Calculated properties

| Formula | Symmetry | Functional | Result |
|---|---|---|---|
| B1 LaS | - | r2SCAN | London penetration depth without defects in r2SCAN, with any correction for spin-orbit coupling 40 nm; coherence length without defects 2123 nm; product of λ and the phonons' mean square energy in r2SCAN, with any correction for spin-orbit coupling 132 meV²; logarithmic mean energy of the phonons that couple in r2SCAN, with any correction for spin-orbit coupling 14.5 meV |
| MAX-phase Nb2GeC | - | r2SCAN | London penetration depth without defects in r2SCAN, with any correction for spin-orbit coupling 51 nm; coherence length without defects in r2SCAN, with any correction for spin-orbit coupling 1496 nm; product of λ and the phonons' mean square energy in r2SCAN, with any correction for spin-orbit coupling 575 meV²; logarithmic mean energy of the phonons that couple 27.2 meV |
| Ti6C2N | P42/mnm | r2SCAN | London penetration depth without defects in r2SCAN, with any correction for spin-orbit coupling 62 nm; coherence length without defects in r2SCAN, with any correction for spin-orbit coupling 1131 nm; product of λ and the phonons' mean square energy in r2SCAN, with any correction for spin-orbit coupling 588 meV²; logarithmic mean energy of the phonons that couple in r2SCAN, with any correction for spin-orbit coupling 32.4 meV |
| PdAl2 | Fm-3m | r2SCAN | London penetration depth without defects in r2SCAN, with any correction for spin-orbit coupling 28 nm; coherence length without defects in r2SCAN, with any correction for spin-orbit coupling 2783 nm; product of λ and the phonons' mean square energy in r2SCAN, with any correction for spin-orbit coupling 239 meV²; logarithmic mean energy of the phonons that couple in r2SCAN, with any correction for spin-orbit coupling 17.8 meV; depairing current density without defects 4.8 MA/cm² |
| Dy2Ni2Cd3 | Cmmm | r2SCAN | London penetration depth without defects in r2SCAN, with any correction for spin-orbit coupling 51 nm; coherence length without defects in r2SCAN, with any correction for spin-orbit coupling 3732 nm; product of λ and the phonons' mean square energy in r2SCAN, with any correction for spin-orbit coupling 68 meV²; logarithmic mean energy of the phonons that couple in r2SCAN, with any correction for spin-orbit coupling 10.0 meV; thermodynamic critical field at 0 K 1 mT |